DFT results

DFT (r2SCAN) predicts that the point defect F$_\text{i}$ in ZrHfO$_{4}$ [P-1] (alloy with ordered site occupancies) has a net atomic charge of F from Bader analysis, defect charge state -1 of -0.80 e.
DFT (r2SCAN) gives CsCl-type CaTl [Pm-3m] (r2SCAN structure) a ρ₀λ product (constant mean free path approximation) of 11.7 ×10⁻¹⁶ Ω m².
DFT (r2SCAN) gives interstitial H in amorphous InGaZnO4 of low density (5.24 g/cm³) (charge +1, as a hydroxyl whose O is bonded to Ga at 2.09 Å, Ga at 2.10 Å, Zn at 2.15 Å, with the next O 2.16 Å from H) (remark: a learned potential made the glass; this method's wavenumbers just missed their lab check) a harmonic ν(O-H) of 3666 cm-1, a d_O-H of 0.968 Å and a net Bader charge of H of 0.57 e.
r²SCAN+rVV10 gives a pseudomorphic Co film on Pt(100) (remark: this method missed its lab check on wetting; the program warned about an electronic state; the reference is hcp Co, though this method puts fcc lower) a film growth energy per atom for monolayer 2, referenced to the relaxed bulk metal of 0.04 eV and a film growth energy per atom for monolayer 3, referenced to the relaxed bulk metal of 0.03 eV.
DFT (r2SCAN) predicts that an interstitial Co atom in porous organosilicate glass (SiCOH) with two methyls per three Si atoms (+1 charge state, Fermi level at the middle of the gap, averaged over supercells using the most stable site in each) (remark: not checked against measurements; the glass is a bond-switching model) has an incorporation energy with respect to bulk Co of 2.87 eV and an insertion energy relative to an isolated Co atom of -1.75 eV.
r²SCAN+rVV10 gives the nonpolar orthorhombic Pbcn polymorph of HfO$_{2}$ at an Ni cation fraction of 6.25% and a compensating O-vacancy site fraction of 3.12% (fully relaxed, single Hf$_{30}$Ni$_{2}$O$_{62}$ SQS) (remark: not checked against measurements) a theoretical energy gap (counting any defect levels) of 2.38 eV.
DFT (r2SCAN) predicts that a Ga atom (with a share of the trapped electrons; neighbours O at 1.93, 1.95, 2.05 and 2.12 Å; nearest metal Zn at 2.66 Å; 1.61 Å from the defect) at an O vacancy (charge 0; the missing O was bonded to 1 Ga and 2 Zn; nearest metals Ga at 1.6 Å, Zn at 1.7 Å, Zn at 1.7 Å, Zn at 3.0 Å and Zn at 3.2 Å) in amorphous multicomponent oxide with In, Ga and Zn cations in a mole ratio of 5:1:3 (remark: such values missed their lab check; a learned potential made the glass) has a ⁷¹Ga quadrupolar coupling constant C_Q of -12.3 MHz and a η$_{Q}$ of 0.29.
LAK on r²SCAN geometries gives a Ga atom (bonded to 5 O; to 4 O without the defect; 3.98 Å from the defect) at an O vacancy (charge +2; the missing O was bonded to 1 In and 2 Zn; nearest metals Zn at 2.2 Å, Zn at 2.3 Å, In at 2.4 Å, Zn at 3.1 Å and In at 3.1 Å) in amorphous multicomponent oxide with In, Ga and Zn cations in a mole ratio of 2:1:3 (remark: such values missed their lab check; a learned potential made the glass) a ⁷¹Ga quadrupolar coupling constant C_Q of 14.4 MHz.
ωB97M-V//ωB97X-D3(BJ) predicts that the gas-phase ligand exchange Cu(Me-amd) + Al(CH3)3 → Cu(CH3) + Al(Me-amd)(CH3)2 (Me-amd: N,N'-dimethylacetamidinate) (remark: not checked against measurements) has an enthalpy of the singlet transition state for step 2 of 2 relative to the separated reactants at 298 K of -202.0 kJ/mol.
rev-vdW-DF2 gives BH* + * → B* + H* on Mo(321), with * a surface site (remark: this method missed its lab check) an activation barrier relative to the adsorbed reactant of 0.39 eV.
HSE06-D3(BJ)//r²SCAN+rVV10 predicts that the etch step *Al + *OH + HF(g) + H2O(g) → *Al-F + H2O(g) + H2O(g) (HF turning OH into H2O, with H2O as the proton's relay) on AlN(0001) face with θ_OH = 3/4 and θ_H$_{2}$O = 1/4 on the topmost Al sites (supercell cross-section 1.00 nm²) (remark: one edge is a state of the slab's back; the polar slab has an unscreened field; the surface is metastable, as it has a lower form) has a theoretical thin-slab energy gap before the reaction step, taking surface states into account of 4.01 eV, a HOMO level of the slab before the etch step (E$_{vac}$ = 0) of -7.56 eV and a lowest unoccupied level of the slab relative to the vacuum level before reaction of -3.55 eV.
PBEsol on HSE06 geometries gives the point defect Na$_\text{Ga}$ in GaN (charge +1, spin 3/2, about C3v symmetry, nucleus: Ga with 4 N at 1.94 to 1.95 Å, 3.45 Å from the atom with the most spin, mean of 3 alike) (remark: the sign means little, as η is near 1) an e²qQ/h for ⁶⁹Ga of 2.04 MHz.
DFT (r2SCAN) gives interstitial C in a stack of amorphous SiO2 between Mo(110) electrodes with 1.8 more O per nm² (in the electrode's outer plane at interface 1, 8.9×10¹³ per cm²) (remark: one site in one model) a nearest-neighbour distance of the C atom (C–Mo) of 1.96 Å and a net atomic charge of C from Bader analysis of -1.43 e.
DFT (r2SCAN) gives an unsaturated bond on a Ga atom bonded to three As atoms, close to the interface of HfO$_{2}$ on GaAs(110) (1.0 Å into the GaAs from interface 1, the upper (110) face of GaAs against HfO2, total charge 0, reaction: Ga• + H2 → Ga-H + H) (remark: one path at one site in one model; the H2 is bound to the site; the released atom ends up bonded, not free; not checked against measurements) a forward activation energy of 0.72 eV.
rev-vdW-DF2 gives the band of the Si-Cl stretch of Cl bonded to Si (one mode per cell) at the reacting site before the step H(g) + Cl* → HCl(g) (at a surface Si atom) on Si(001)(2×1)-Cl (supercell cross-section 2.4 nm²) (remark: not checked against measurements) an IR band intensity per simulation cell (electric field along the surface normal) of 12 km/mol.
r²SCAN + harmonic transition-state theory gives fluorine interstitial migration in Al [Fm-3m] (remark: not checked against measurements; most of the impurity would be trapped at vacancies, so a measured diffusivity would be lower) a log₁₀[D(100 °C)/(m² s⁻¹)] of -14.7, a log₁₀[D(400 °C)/(m² s⁻¹)] of -11.2, a log₁₀[D(800 °C)/(m² s⁻¹)] of -9.5, an apparent activation energy of the diffusion coefficient at 400 °C of 0.58 eV and a base-10 logarithm of the Arrhenius prefactor for diffusion in m²/s at 400 °C of -6.8.